diamond-cubic Ge (Fd-3m), Hf on Ge's site, neutral, Hf relaxed off the site, like an interstitial beside a vacancy
functional: HSE06 (partly with r²SCAN force constants) + T-matrix
remark: not checked against measurements; rough, as its electronic state depends on the k-points
resonant phonon-scattering frequency: 1.2 THz

Si-terminated NiSi2(111) surface with one Si atom at 1.4 Å depth replaced by Nb
functional: RPBE on rescaled rev-vdW-DF2 geometries
remark: the same calculation in rev-vdW-DF2 missed its lab check on pure metals
substitution energy (Nb taken from solid Nb, Si returned to solid Si): 0.87 eV
segregation energy (from the like site 4.6 Å deep, negative if this site is favored): 0.27 eV

Ge–Si bond oxidation in GeH(OH)2-SiH3 (SiGe cluster model) by aqueous H2O2, 3 further explicit waters, etchant at 1 mol/L, multistep oxidation
functional: PBE0-D3(BJ)/SMD//B3LYP-D4
remark: this method missed its lab check
Gibbs energy of the reactant complex relative to the separated reactants (25 °C): 15.4 kJ/mol
Gibbs energy of the first intermediate relative to the separated reactants (with the bond whole, 25 °C): 73.0 kJ/mol
Gibbs energy of the second transition state relative to the separated reactants (Ge-Si breaks and H transfer, 25 °C): 85.0 kJ/mol
Gibbs energy of the second intermediate relative to the separated reactants (with the bond broken and nothing in its place, 25 °C): 42.6 kJ/mol
Gibbs energy of the third intermediate relative to the separated reactants (with the bond broken and nothing in its place, 25 °C): 51.7 kJ/mol
Gibbs energy of the fourth transition state relative to the separated reactants (Si-O breaks and 3 H transfers, 25 °C): 68.9 kJ/mol

cubic Y2O3 (Ia-3), N on O's site next to a vacancy of Y, in its lowest form at each charge
functional: r2SCAN meta-GGA
remark: not checked against measurements
transition level above valence band (+2/+1): 1.35 eV
pressure coefficient of the transition level's height above the valence band (+2/+1): -22 meV/GPa
pressure coefficient of the transition level's depth below the conduction band (+2/+1): 49 meV/GPa

wurtzite aluminum nitride (P63mc, hexagonal), diffusion of aluminum-site boron via aluminum vacancies, path: the lowest for long-range travel within one plane, charge -3
functional: DFT (PBEsol)
remark: a rival form or path lies close; not checked against measurements
lowest principal value of the saddle's elastic dipole less the ground state's orientation average (positive if it expands the crystal): -9.0 eV
middle principal value of the saddle's elastic dipole less the ground state's orientation average (positive if it expands the crystal): 2.4 eV
highest principal value of the saddle's elastic dipole less the ground state's orientation average (positive if it expands the crystal): 7.5 eV

Si0.5Ge0.5(100)-2×1 with one H saturating the dangling bond of each dimer atom, etch step (*Ge)2(*SiH)GeH + Br(g) → (*Ge)2(*SiH)Ge• + HBr(g) (Br• taking H), 1.22 nm² cell
functional: RPBE//r²SCAN+rVV10
remark: not checked against measurements; one random arrangement of the alloy
desorption energy of the gaseous product: -0.01 eV

AlHBr2* → AlBr2* + H* on W(110)
functional: rev-vdW-DF2
remark: this method missed its lab check
activation barrier from the adsorbed reactant: 0.21 eV
energy of the transition state relative to the gas-phase reactant: -2.78 eV

La impurity replacing Hf at the 180° DW on (110) in the polar o-phase (Pca2_1) of Hf0.5Zr0.5O2, with the tetragonal pattern reversed and the polar layers in register, cations ordered in planes that alternate along c, charge -1, defect at (0.5, 0.5, 0) of the non-polar parent's cell, one defect per 74 Å² of wall
functional: r²SCAN+rVV10
shortest bond of La (at its best place at the wall): 2.22 Å
Bader charge of La (at its best place at the wall): 2.13 e
shortest bond of La (in its preferred domain): 2.21 Å
Bader charge of La (in its preferred domain): 2.14 e

the reaction Ti(CH3CH(CH3)O)2* → Ti(CH3CH(CH3)O)(CH3C(CH3)O)* + H* on Al-terminated γ-TiAl(110)
functional: harmonic transition-state theory on optB88-vdW//rev-vdW-DF2
remark: the same calculation in rev-vdW-DF2 missed its lab check on barriers; the barrier may be too low, as DFT didn't follow the whole path
log10 of the forward rate constant in s⁻¹ (200 °C): 3.8
log10 of the forward rate constant in s⁻¹ (300 °C): 5.3
log10 of the forward rate constant in s⁻¹ (400 °C): 6.3
log10 of the backward rate constant in s⁻¹ (300 °C, per site at unit coverages): 7.5

abstraction saddle point of the gas-phase reaction WBr5 + CH3 → WBr4 + CH3Br, triplet path
functional: ωB97X-D3(BJ)
W-Br distance (breaking bond): 2.43 Å
W-Br Mayer bond order (breaking bond): 1.11
C-Br distance (forming bond): 2.84 Å
C-Br Mayer bond order (forming bond): 0.14

clean molybdenum (110) surface, reaction Mo(NtBu)2(NMe2)2 → Mo(NtBu)2(NMe2)* + NMe2* (Mo(NtBu)2(NMe2)2 = bis(tert-butylimido)bis(dimethylamido)molybdenum) at a full inhibitor layer of butanal (bound by butanal → C4H7O* + ½ H2; 5.9 per nm²), 1.54 nm² cell
functional: rev-vdW-DF2//r²SCAN+rVV10
remark: not checked against measurements; a structure isn't fully relaxed; from a constrained structure, not a true saddle
transition-state energy (relative to the separated reactants): 4.79 eV
activation barrier (from the adsorbed state): 5.40 eV
shift of the transition-state energy by the inhibitor (inhibited less uninhibited surface, each at its best site): 8.81 eV

C (Fd-3m), B on C's site at the 90° Shockley partial, Burgers vector 1/6⟨112⟩, line along ⟨110⟩, glide plane (111), core structure: glide set, with the double-period reconstruction, one defect per 10.1 Å of line
functional: HSE06 on r²SCAN geometries
remark: the same calculation in r2SCAN missed its lab check in Si
binding energy to the dislocation (positive if they attract, charge -1): 0.92 eV

amorphous InGaZnO4 (a-InGaZnO4), In atom (bonded to 5 O; 3.88 Å from the defect) at an O vacancy (charge +2; the missing O was bonded to 1 Ga and 3 Zn; nearest metals Zn at 2.1 Å, Zn at 2.6 Å, Zn at 2.7 Å, Ga at 2.9 Å and In at 3.5 Å)
functional: r2SCAN meta-GGA
remark: such values missed their lab check, which had only other elements; a learned potential made the glass
quadrupole coupling C_Q of ¹¹⁵In: 269 MHz
field-gradient asymmetry η: 0.26

interstitial Co in amorphous Si3N4, Fermi level at mid-gap
functional: DD-PBE0 on r²SCAN geometries
remark: not checked against measurements; a learned potential made the glass; the guest binds to a flaw of the glass in some cells
most stable charge state: 1 e

(001)-oriented monoclinic HfO2 on amorphous SiO2, Si atom (bonded to 4 O at 1.62 to 1.65 Å; 4.6 Å from the defect's centre; 0.6 Å into the amorphous SiO2 from the interface) at interstitial H (charge +1; 1.5 Å into the amorphous SiO2 from the interface) in a stack
functional: r²SCAN ΔSCF on HSE06 geometries
remark: atoms' shifts narrowly missed their lab check; one small model of the interface; the frozen core made Si's shifts 12% too large in test molecules
core-level Si 2p binding-energy shift (relative to the same atom without the defect): 0.23 eV

gaseous Hf(NMe2)(OMe)⁺, doublet, cation of: (dimethylamido)(methoxo)hafnium
functional: ωB97X-D3(BJ)
zero-point energy: 3.396 eV